Zr3Ag5, (110)-oriented slab, thickness ~7 Å, Au replacing the outermost Ag atoms / optB88-vdW / DOS within ~0.2 eV of E_F 0.671 states/eV per atom
Li2RuSnO6(100) surface (Pnn2), 9.8-Å-thick slab / GGA-PBEsol / DOS within ~0.2 eV of E_F 0.289 states/eV per atom / spin polarisation in the vicinity of the Fermi level 92.68 % / maximum site-projected spin moment 1.280 Bohr magnetons
Ti2WB2, (100) film, about 9 Å thick (on the ordered crystal's own axes), with Hf for the outermost Ti / r²SCAN / DOS within ~0.2 eV of E_F 0.517 states/eV per atom
ZrNbCAs (P-3m1) / BEEF-vdW / DOS within ~0.2 eV of E_F 0.197 states/eV per atom
La2ScZn(110) surface (P4mm), 5.0-Å-thick slab / GGA-PBEsol / DOS within ~0.2 eV of E_F 1.560 states/eV per atom
Ca4Pt3(10-11) surface (R-3m), 12.4-Å-thick slab / r²SCAN / DOS within ~0.2 eV of E_F 0.423 states/eV per atom
BaRh4Sn6(001) surface (I-42m), 14.4-Å-thick slab / r2SCAN+SOC / DOS within ~0.2 eV of E_F 0.421 states/eV per atom
Y6Al2O(111) surface (Fm-3m), 10.9-Å-thick slab / r²SCAN / DOS within ~0.2 eV of E_F 1.131 states/eV per atom